Computed values

beryllium cadmium oxide Be$_3$CdO$_4$ [I-42m] by r²SCAN -> hole effective mass (harmonic mean over directions) 2.295 m₀
ordered Ba$_{0.5}$Sr$_{0.5}$ZrO$_3$ [R3m] by DFT-LDA -> hole effective mass (harmonic mean over directions) 1.259 m₀
ordered Ca$_{0.5}$Sr$_{0.5}$SnO$_3$ [P4/mmm], at 12 GPa by SCAN (remark: doubtful) -> hole effective mass (harmonic mean over directions) 0.981 m₀
ordered WS$_{1.75}$Se$_{0.25}$ [P3m1] by DFT-LDA -> hole effective mass (harmonic mean over directions) 0.813 m₀